Si3GeO8 in Pmmm, +0.5% uniaxial strain along [100] / GLLB-SC / conduction-band effective mass: 0.48 m₀
tetragonal ordered CaZr0.5Ti0.5O3 in #123 / mBJ (remark: doubtful) / conduction-band effective mass: 0.90 m₀
orthorhombic AlInCdO4 in #74, +4.5% biaxial strain parallel to (001), zero out-of-plane strain / DFT-PBE / conduction-band effective mass: 0.18 m₀
rhombohedral H2PbMoO6 in #148 / DFT-PBE / conduction-band effective mass: 0.68 m₀
monoclinic ordered Hf0.25Ti0.75O2 in #10, -1.5% biaxial strain parallel to (001), zero out-of-plane strain / DFT-PBEsol (remark: doubtful) / conduction-band effective mass: 0.83 m₀
rhombohedral MgPbS2 in #160, 3 GPa / DFT-PBEsol / conduction-band effective mass: 0.51 m₀
WSSe, 2D sheet, uniaxial ΔL/L_0 = +3% along the in-plane direction orthogonal to a shortest lattice vector / GLLB-SC / conduction-band effective mass: 0.34 m₀
tetragonal magnesium orthotitanate / AM05 (remark: doubtful) / conduction-band effective mass: 5.19 m₀
monoclinic ordered Sc0.5In0.5N in #12, -1% (001) biaxial strain / DFT-PBEsol / conduction-band effective mass: 0.42 m₀
monoclinic ordered Sn0.5Ge0.5O2 in #14, -0.5% (001) biaxial strain / DFT-PBE / conduction-band effective mass: 0.18 m₀
tetragonal Al3As2Sb in #119 / AM05 (remark: doubtful) / conduction-band effective mass: 0.13 m₀
cubic ordered Ba0.5Sr0.5TiO3 in #225, 20 GPa / DFT-r2SCAN / conduction-band effective mass: 0.57 m₀
monoclinic Ga3SeS2 in #12, +0.8% (010) biaxial strain / r2SCAN+rVV10 / conduction-band effective mass: 0.19 m₀
Zn5HgS6 in P3m1, on the lattice of Cd5HgS6 / DFT-r2SCAN / conduction-band effective mass: 0.13 m₀
Cs2Zn3N2Se in P6/mmm / DFT-PBE / conduction-band effective mass: 0.23 m₀
rhombohedral manganese(II) oxide in #166 / DFT-PBEsol / conduction-band effective mass: 0.32 m₀
tetragonal ordered Ca0.5Sr0.5SnO3 in #123, 1.5 GPa / AM05 / conduction-band effective mass: 0.18 m₀
ZrTi3O8 in Cmmm, +1.5% shear strain between [100] and [010] / RPBE (remark: doubtful) / conduction-band effective mass: 1.05 m₀
rhombohedral ordered Mg0.6Zn0.4O in #166 / DFT-PBE / conduction-band effective mass: 0.29 m₀
LaYSc2O6 in Cm, +2.25% uniaxial strain along [100] / DFT-r2SCAN / conduction-band effective mass: 1.45 m₀
monoclinic SnAl2Ga2O8 in #12, uniaxially strained by +3% along [001], zero transverse strain / DFT-PBE / conduction-band effective mass: 0.30 m₀
orthorhombic ordered Sn0.25Ge0.5Si0.25O2 in #35 / DFT-r2SCAN / conduction-band effective mass: 0.28 m₀
Pb3Zr2TiO9 in Amm2, -4.5% biaxial strain in the (100) plane / r2SCAN+rVV10 / conduction-band effective mass: 0.30 m₀
CuAu-I Ga0.5Al0.5As / r2SCAN+D4 / conduction-band effective mass: 0.16 m₀